Compound	Space group	Method	Remark	Calculated least direct gap [eV]
Ba2PrInSe5	Cmc21	HSE06	4f levels left out	1.90